DFT results

Q: What does ωB97M(2)//PBE0-D3(BJ) give for the gas-phase reaction GeF4 + H2O → GeF3(OH) + HF (remark: not checked against measurements)?
A: The enthalpy of reaction at 298 K is 11.9 kJ/mol.